Calculated properties

crystal; space group; method; B_0 [GPa]
Ca3Au2Cd3; P-62m; r²SCAN; 47